compound, symmetry, system, functional, remark, result, lab value
VPd, -, "(001) film, about 12 Å thick, with Co for the outermost Pd", HSE06 hybrid DFT, -, workfunction 4.38 eV, -
Zr3MoC2N2, P1, "neutral C vacancy (next to 1 Mo and 5 Zr), 32-atom cell, from the pure elements", HSE06 hybrid DFT, doubtful: it includes the strain energy of another functional's geometry, E_form 1.38 eV, -
Li2MnSe4Zr, "P2/m, No. 10", "neutral manganese vacancy, 32-atom cell", HSE03, not the ground state, net spin magnetic moment per cell 13 μ_B; largest on-site spin moment 4.413 μ_B, -
Nb2O8RuW(010) surface, "Cmmm, No. 65", 6.9 Å film, r²SCAN+rVV10, -, theoretical band gap 0.00 eV, -
CuGeHf2(100) surface, "P21/m, No. 11", 9.9 Å film, r2SCAN meta-GGA, -, γ_surf 1.72 J m-2, -
CdPb3S4, "Imm2, No. 44", -, SG4, -, theoretical minimum direct band gap 1.243 eV, -
Sc2In2GaN5, R-3m, "neutral Ga-on-Sc antisite, 30-atom cell, from the pure elements", PET-OMAD-S (machine-learned potential), -, E_form 4.08 eV, -
NiTl2PbO6, C2, "neutral Tl vacancy, 30-atom cell", r2SCAN meta-GGA, -, average nearest-neighbor outward relaxation at the defect site 0.172 Å; maximum host-atom displacement Δr_max 0.331 Å, -
InPd4Pt4, "I4/mmm, No. 139", -, vdW-DF-C09, doubtful: it includes the strain energy of another functional's geometry, E_f -0.21 eV/atom, -
SrTe3(100) surface, "P-421m, No. 113", 7.8 Å film, HSE06 hybrid DFT, -, theoretical minimum direct band gap 1.774 eV, -
AuMoZr2, "P4/mmm, No. 123", -, r2SCAN meta-GGA, -, lattice constant a 3.415 Å; c-axis lattice parameter 6.583 Å, -
PSb2Y3(001) surface, "I4/mmm, No. 139", 8.9 Å film, HSE06 hybrid DFT, -, density of states within about 0.2 eV of the Fermi energy 0.073 states/eV per atom, -
ordered Ba0.5Sr0.5ZrO3, "Imm2, No. 44", -, DFT (PBEsol), doubtful, directionally averaged hole effective mass (harmonic mean) 2.434 m0, -
Ni3PtSi4, "P21/m, No. 11", -, SevenNet-0 (machine-learned potential), -, E_f -0.55 eV/atom, -
CaSnO3 (calcium stannate), "P21/c, No. 14", "nitrogen incorporated on the oxygen sublattice (next to 1 Sn), 1 in 24", DFT-LDA, -, theoretical HOMO-LUMO gap 0.420 eV, -
Al2Br3P3Si2, "P31m, No. 157", -, DFT-LDA, -, directionally averaged hole effective mass (harmonic mean) 1.337 m0, -
CaLa2P, -, "(11-20) film, about 8 Å thick (on the ordered crystal's own axes), with Ba for the outermost Ca", r2SCAN meta-GGA, -, workfunction 2.58 eV, -
GaHf2Nb, -, "(110)-cut slab, about 7 Å thick", HSE06 hybrid DFT, -, workfunction 4.49 eV, -
B20 AlPt, "P213, No. 198", -, HSEsol, -, density of states within about 0.4 eV of the Fermi energy 0.172 states/eV per atom, -
Ta6Nb, C2/m, "(100) surface, 15.4 Å film", BEEF-vdW, -, workfunction 4.29 eV, -
Al2O11PSc6, "P1, No. 1", middle pair, MACE-MPA-0 (machine-learned potential), -, binding energy Eb of the defect pair (negative for attraction) -3.487 eV, -
Cu4IrTa, "F-43m, No. 216", -, LAK, -, theoretical band gap 0.00 eV, -
Ir7Mo, "Fm-3m, No. 225", "neutral molybdenum-on-iridium antisite (next to 12 Ir), 32-atom cell", HSE06 hybrid DFT, -, density of states within about 0.4 eV of the Fermi energy 0.611 states/eV per atom, -
CsMnBr3, P63/mmc, -, DFT (PBEsol), not the ground state, density ρ 4.503 g/cm3; average nearest-neighbour interatomic distance 2.877 Å; lattice constant a 7.543 Å; c-axis lattice parameter 6.399 Å; average distance between Cs and its 12 nearest neighbours 3.838 Å, "density = 4.34 g/cm³ (CsNiCl3 type, X-ray density), a = 7.609 Å (CsNiCl3 type)"